We ran r²SCAN on a neutral Cu vacancy (site 4 of 5) in PtCu5 in Cm (36-atom cell) and found that its DOS within ~0.4 eV of E<sub>F</sub> is 0.372 states/eV per atom.

We ran HISS on Ta3W3S6SbTe5 in Cm (far pair) and found that its DOS within ~0.4 eV of E<sub>F</sub> is 0.352 states/eV per atom.

When cubic Cs<sub>2</sub>NaAlF<sub>6</sub> is calculated with HSE, the ΔE<sub>f</sub> is -3.27 eV atom⁻¹.

We ran HSE on the (010) MgCd<sub>2</sub>STe<sub>2</sub> surface in Imm2 (19.9 Å film) and found that its mean distance to the closest neighbouring atom is 2.625 Å, its vertical distance between the film's topmost and bottommost nuclei is 18.15 Å and its minimum atomic pair distance r<sub>min</sub> is 2.515 Å.

When the (110) Y<sub>3</sub>Co<sub>2</sub>Ni surface in P4/mmm (9.4 Å film) is calculated with HSE12s, the magnetic moment per atom is 0.57 μ_B/atom.

When a Zn-for-Au substitution (Zn<sub>Au</sub>) (site 1 of 3) in Y<sub>4</sub>Au<sub>3</sub>Al in Pmm2 (1 in 12) is calculated with GGA-PBEsol, the substitution energy is 1.07 eV.

When the (100) PtNi<sub>4</sub>Cu<sub>4</sub> surface in I4/mmm (3.8 Å film) is calculated with HSE (remark: doubtful), the spin polarisation in the vicinity of the Fermi level is -14.19 %.

When neutral V_Ga in InGaAl2N4 in I-42m (vs. pure elements, 32 atoms/cell) is calculated with PBEsol+D3(BJ) (remark: doubtful: it includes the strain energy of another functional's geometry), the E<sub>form</sub> is 7.83 eV.

We ran HSE on a Sc-for-Pd substitution (Sc<sub>Pd</sub>) (site 2 of 2) in TiAl3-type Pd<sub>3</sub>In (1 in 24) and found that its DOS within ~0.4 eV of E<sub>F</sub> is 0.282 states/eV per atom.

We ran r²SCAN on Hg<sub>5</sub>ZnSeTe<sub>5</sub> in P1 and found that its a is 4.535 Å, its b lattice parameter is 9.087 Å and its lattice parameter c is 10.21 Å.

When Ta<sub>2</sub>VCr in P4/mmm is calculated with AM05 (remark: doubtful: it includes the strain energy of another functional's geometry), the mixing energy relative to V<sub>3</sub>Cr and Ta<sub>3</sub>Cr in the P4/mmm structure is 2.621 meV atom⁻¹.

When the (110) Rb<sub>2</sub>LaOsO<sub>6</sub> surface in Fm-3m (12.1 Å film) is calculated with HSE12s, the calculated band-gap energy is 0.00 eV.

We ran r²SCAN+D4 on a neutral Ar interstitial (Ar<sub>i</sub>) in AuAg in P-3m1 (36-atom cell, Au-rich) (remark: doubtful: it includes the strain energy of another functional's geometry) and found that its E<sub>form</sub> is 6.91 eV.

We ran r²SCAN+rVV10 on a neutral N vacancy in V3N2 in R-3c (40-atom cell, V-rich) and found that its E<sub>form</sub> is -0.30 eV.

We ran HSE on a S-for-O substitution (S<sub>O</sub>) in Sn<sub>2</sub>OF<sub>5</sub> in C2/m (1 in 4) (remark: doubtful: it includes the strain energy of another functional's geometry) and found that its substitution energy is 2.94 eV.

When the (11-20) KYO<sub>2</sub> surface in P6<sub>3</sub>/mmc (6.9 Å film) is calculated with TM, the ionization potential (IP) is 3.15 eV.